## interstitial hydrogen in amorphous InGaZnO4 quenched at 270 K/ps, charge -1, with H bonded to Zn at 1.71 Å, In at 1.80 Å, and 2.66 Å from the nearest O
r2SCAN meta-GGA results
remark: a learned potential made the glass; this method's wavenumbers just missed their lab check
highest harmonic wavenumber of H: 1787 cm-1
Bader charge of H: -0.42 e

## a-In-Ga-Zn-O (In:Ga:Zn = 3:1:1) containing an H_i defect, charge -1, with H bonded to In at 1.90 Å, In at 2.00 Å, and 2.51 Å from the nearest O
r2SCAN meta-GGA results
remark: a learned potential made the glass; this method's wavenumbers just missed their lab check
highest harmonic wavenumber of H: 1242 cm-1
Bader charge of H: -0.44 e